## CuPt-ordered InP₀.₅As₀.₅
PET-OMat-S+D3(BJ) (machine-learned potential) results
stiffness matrix element C44: 24.71 GPa
VRH Poisson's ratio: 0.294
empirical-model Hv: 4.212 GPa
longitudinal sound velocity vl (polycrystalline): 4.311 km s⁻¹
S-wave velocity of the polycrystalline material: 2.327 km s⁻¹
Debye temperature from elastic constants: 257.6 K

## Ga₂AlP₃ [P3m1, trigonal], P3m1 order with 17% unlike pairs
DFT (PBEsol) results
energy measured from that of the P3m1 ordering with an unlike-pair fraction of 33%: -0.964 meV/atom